* calcium ferrite-type strontium indate (100) on a rhombohedral RbLuO2(0001) substrate: r2SCAN+rVV10 with HSE06 band edges valence band step from RbLuO2 to SrIn2O4 -0.627 eV, conduction band step from RbLuO2 to SrIn2O4 -2.31 eV
* scheelite-type calcium tungstate (001) on a titanium dioxide (112) (I4_1/amd) substrate: r2SCAN+rVV10 with HSE06 band edges valence band step from TiO2 to CaWO4 -0.735 eV, conduction band step from TiO2 to CaWO4 1.25 eV
* rhombohedral germanium telluride (11-20) on a half-Heusler niobium iron antimonide (110) substrate: r2SCAN+rVV10 with HSE06 band edges valence band step from NbFeSb to GeTe 0.526 eV, conduction band step from NbFeSb to GeTe -0.0248 eV
* P42/mmc PtS(101) on Fm-3m KCl(100): r2SCAN+rVV10 with HSE06 band edges valence band step from KCl to PtS 2.86 eV, conduction band step from KCl to PtS -2.16 eV
* Fm-3m Rb2S(111) on P63/mmc MoTe2(0001), fit 2: r2SCAN+rVV10 with HSE06 band edges valence band step from MoTe2 to Rb2S 0.517 eV, conduction band step from MoTe2 to Rb2S 2.27 eV
* cubic RbHgF3(100) on a cubic germanium(100) substrate: r2SCAN+rVV10 with HSE06 band edges valence band step from Ge to RbHgF3 -2.41 eV, conduction band step from Ge to RbHgF3 -0.854 eV
* cubic strontium selenide (100) on a cubic zinc telluride (110) substrate: r2SCAN+rVV10 with HSE06 band edges valence band step from ZnTe to SrSe -0.520 eV, conduction band step from ZnTe to SrSe 0.386 eV
* scheelite-type calcium tungstate (112) on a m-LaVO4(001) substrate: r2SCAN+rVV10 with HSE06 band edges valence band step from LaVO4 to CaWO4 0.181 eV, conduction band step from LaVO4 to CaWO4 0.643 eV
* zinc-blende silver iodide (100) on a hexagonal BaAgP(10-10) substrate: r2SCAN+rVV10 with HSE06 band edges valence band step from BaAgP to AgI -1.71 eV, conduction band step from BaAgP to AgI -0.167 eV
* tin selenide (100) (Pnma) on a rhombohedral KPrS2(10-14) substrate, fit 2: r2SCAN+rVV10 with HSE06 band edges (remark: 4f levels left out) valence band step from KPrS2 to SnSe 1.22 eV, conduction band step from KPrS2 to SnSe -0.874 eV
* cubic titanium cobalt antimonide (110) on a titanium dioxide (110) (P4_2/mnm) substrate: r2SCAN+rVV10 with HSE06 band edges valence band step from TiO2 to TiCoSb 2.29 eV, conduction band step from TiO2 to TiCoSb 0.314 eV
* Fm-3m BaS(100) on F-43m BN(110): r2SCAN+rVV10 with HSE06 band edges valence band step from BN to BaS 1.66 eV, conduction band step from BN to BaS -1.06 eV
* cubic ScPtSb(110) on an orthorhombic indium monosulfide (010) substrate, fit 2: r2SCAN+rVV10 with HSE06 band edges valence band step from InS to ScPtSb 1.43 eV, conduction band step from InS to ScPtSb 0.324 eV
* cubic gallium arsenide (110) on a cubic rubidium sulfide (110) substrate: r2SCAN+rVV10 with HSE06 band edges valence band step from Rb2S to GaAs 2.02 eV, conduction band step from Rb2S to GaAs 0.365 eV
* B2 thallium chloride (110) on a hexagonal molybdenum ditelluride (0001) substrate: r2SCAN+rVV10 with HSE06 band edges valence band step from MoTe2 to TlCl -0.764 eV, conduction band step from MoTe2 to TlCl 0.293 eV
* F-43m TaRuSb(110) on Fm-3m SrO(100): r2SCAN+rVV10 with HSE06 band edges valence band step from SrO to TaRuSb 3.17 eV, conduction band step from SrO to TaRuSb -0.362 eV
* cubic lithium sulfide (111) on an anosovite-type tantalum(V) nitride (001) substrate: r2SCAN+rVV10 with HSE06 band edges valence band step from Ta3N5 to Li2S -0.780 eV, conduction band step from Ta3N5 to Li2S 1.31 eV
* cubic gallium arsenide (100) on a rhombohedral copper aluminum oxide (01-12) substrate, fit 2: r2SCAN+rVV10 with HSE06 band edges valence band step from CuAlO2 to GaAs 1.62 eV, conduction band step from CuAlO2 to GaAs -0.568 eV
* rhombohedral calcium carbonate (10-14) on a trigonal gallium phosphate (0001) substrate: r2SCAN+rVV10 with HSE06 band edges valence band step from GaPO4 to CaCO3 2.01 eV, conduction band step from GaPO4 to CaCO3 2.43 eV
* I-4 ZnGa2S4(100) on I41/a SrWO4(001): r2SCAN+rVV10 with HSE06 band edges valence band step from SrWO4 to ZnGa2S4 1.72 eV, conduction band step from SrWO4 to ZnGa2S4 -0.660 eV
* indium monoselenide (0001) (P-6m2) on a cubic indium phosphide (111)B substrate: r2SCAN+rVV10 with HSE06 band edges valence band step from InP to InSe -0.786 eV, conduction band step from InP to InSe -1.07 eV
* rhombohedral Ba3As2O8(0001) on a tetragonal Ba2ZrO4(001) substrate: r2SCAN+rVV10 with HSE06 band edges valence band step from Ba2ZrO4 to Ba3As2O8 -1.34 eV, conduction band step from Ba2ZrO4 to Ba3As2O8 0.317 eV
* tetragonal magnesium fluoride (100) on a rhombohedral magnesium carbonate (10-14) substrate: r2SCAN+rVV10 with HSE06 band edges valence band step from MgCO3 to MgF2 -2.78 eV, conduction band step from MgCO3 to MgF2 -0.300 eV
* cubic indium antimonide (110) on a cubic cadmium fluoride (110) substrate: r2SCAN+rVV10 with HSE06 band edges valence band step from CdF2 to InSb 4.96 eV